Simulation summary

LAK predicts that TaRuO₄ (No. 65) (remark: doubtful: it includes the strain energy of another functional's geometry) has a formation enthalpy of -2.29 eV per atom.
As measured, ZrSiO4 (zircon, I41/amd) has a formation enthalpy of -2034.2 kJ/mol (298 K). DFT-LDA predicts that ZrSiO4 (F-43m) (remark: doubtful: it includes the strain energy of another functional's geometry) has a formation enthalpy of -3.21 eV per atom.
revPBE predicts that TaNbAl4 (P2) (remark: doubtful: it includes the strain energy of another functional's geometry) has a formation enthalpy of -0.17 eV per atom.
PBEsol+D3(BJ) gives Ga₃As₂Sb (No. 156) (remark: doubtful: it includes the strain energy of another functional's geometry) a formation enthalpy of -0.17 eV per atom.
WC gives TaZrTi₂Si₄ (No. 47) a formation enthalpy of -0.50 eV per atom.
GGA-PBE predicts that NbWSe₄ (No. 187) (remark: doubtful: it includes the strain energy of another functional's geometry) has a formation enthalpy of -0.66 eV per atom.
r2SCAN meta-GGA predicts that LiLa₄AgO₈ (No. 65) (remark: doubtful: it includes the strain energy of another functional's geometry) has a formation enthalpy of -2.81 eV per atom.
PET-OMat-S (machine-learned potential) predicts that Nb₃Ni₃SnGeSi₂ (No. 6) has a formation enthalpy of -0.34 eV per atom.
PBE+D3(BJ) gives Re₄S₄SeTe₃ (No. 6) a formation enthalpy of -0.22 eV per atom.
MACE-MPA-0 (machine-learned potential) gives TiSiO₄ (titanium orthosilicate) (No. 5) a formation enthalpy of -3.05 eV per atom.
PBE+U predicts that Na₆CrO₅ (No. 63) has a formation enthalpy of -1.68 eV per atom.
AM05 gives Ir₂NiSi₆ (No. 139) (remark: doubtful: it includes the strain energy of another functional's geometry) a formation enthalpy of -0.56 eV per atom.
PET-MAD-S 1.6 (machine-learned potential) gives Ti₃InN₄ (No. 221) a formation enthalpy of -1.26 eV per atom.
PET-OMat-S (machine-learned potential) gives PtNiGeSi (No. 6) a formation enthalpy of -0.47 eV per atom.
DFT-LDA gives Al4PAs3 (Amm2) a formation enthalpy of -0.50 eV per atom.
MACE-MPA-0 (machine-learned potential) gives Sn₄SiGe₃ (No. 6) a formation enthalpy of 0.08 eV per atom.
r2SCAN+rVV10 predicts that SnGeSe2 (P4mm) has a formation enthalpy of -0.14 eV per atom.
GGA-PBE predicts that WMo₃S₄Se₄ (No. 6) (remark: doubtful: it includes the strain energy of another functional's geometry) has a formation enthalpy of -0.75 eV per atom.
r2SCAN meta-GGA predicts that Mg₄As₂S (No. 187) has a formation enthalpy of -0.83 eV per atom.
PET-OMat-S (machine-learned potential) predicts that SnSi₅C₄Ge₂ (No. 25) has a formation enthalpy of 0.28 eV per atom.
In experiments on TlBr (Pm-3m), the formation enthalpy is -173.2 kJ/mol (298.15 K). DFT-LDA gives CsCl-type TlBr (Pm-3m) a formation enthalpy of -0.97 eV per atom.
GGA-PBEsol predicts that Nb2W3C2N3 (P-6m2) (remark: doubtful: it includes the strain energy of another functional's geometry) has a formation enthalpy of -0.73 eV per atom.
PET-OMat-S (machine-learned potential) gives ScPtCdAl (No. 216) a formation enthalpy of -0.54 eV per atom.
r2SCAN meta-GGA predicts that In₃As₂Sb (No. 44) has a formation enthalpy of -0.33 eV per atom.
GGA-PBE predicts that FePt₆C₃ (No. 8) has a formation enthalpy of 0.48 eV per atom.
r2SCAN meta-GGA predicts that MgLaScO4 (I4mm) has a formation enthalpy of -3.30 eV per atom.
MACE-MPA-0 (machine-learned potential) gives Cu₄InGa₃O₈ (No. 164) a formation enthalpy of -1.39 eV per atom.
GGA-PBE predicts that ScGaAlN₃ (No. 44) has a formation enthalpy of -0.98 eV per atom.
GGA-PBEsol predicts that LiPb₂ReO₆ (No. 225) has a formation enthalpy of -1.54 eV per atom.
optB86b-vdW gives Pd₂AuNiGe₂ (No. 187) (remark: doubtful: it includes the strain energy of another functional's geometry) a formation enthalpy of -0.15 eV per atom.
PET-OMAD-S (machine-learned potential) predicts that TiWCu₆ (No. 25) has a formation enthalpy of 0.12 eV per atom.
DFT-LDA gives TiReS₃Se (No. 156) (remark: doubtful) a formation enthalpy of -0.97 eV per atom.